First-principles data

compound, symmetry, system, theory, remark, result
PtRhRu2(110) surface, #99, 3.8 Å film, BEEF-vdW, -, vacuum work function 5.37 eV
CSc4Se3, #65, "neutral scandium-site vacancy (VSc) (13-fold site), 32-atom cell", r²SCAN, -, mean density of states in a window of roughly ±0.4 eV centred on E_F 0.313 states/eV per atom
Br2Cl4PdTl2(100) surface, #139, 13.9 Å film, SG4, -, IP 6.76 eV
Pd26SiTa9, #139, -, LDA, -, mean density of states in a window of roughly ±0.4 eV centred on E_F 0.419 states/eV per atom
ordered SrSe0.8Te0.2(001) surface, #87, 6.3 Å film, r2SCAN+D3(BJ), -, surface energy γ 0.48 J/m^2
Mo2S4Te2W, #8, "free-standing 2D crystal, 1 layer", r2SCAN+D3(BJ), doubtful, harmonic mean of the directional hole effective masses 0.702 m₀
Bi2O4Zn, #12, -, BEEF-vdW, doubtful: it includes the strain energy of another functional's geometry, formation energy -1.25 eV per atom
ordered Zr0.25Ti0.75N(100) surface, #139, 8.6 Å film, LDA, -, vacuum work function 2.97 eV